Calculations on PuSBr (Pmmn) with HSE06 yield a calculated E$_g$ (monolayer) of 2.67 eV.
Calculations on Ca$_3$HgCl$_8$ (R$\bar{3}$m, no. 166) with HSE06 yield a calculated E$_g$ (monolayer) of 4.10 eV.
With HSE06, we obtain for ordered W$_{0.5}$Mo$_{0.5}$Se$_2$ (Cmm2, no. 35) a calculated E$_g$ (monolayer) of 1.94 eV.
Calculations on lead iodide (R$\bar{3}$m, no. 166) with r2SCAN+rVV10 yield a calculated E$_g$ (monolayer) of 2.95 eV, a calculated minimum direct band gap of the monolayer of 3.29 eV and a calculated monolayer bandgap with SOC of 2.12 eV.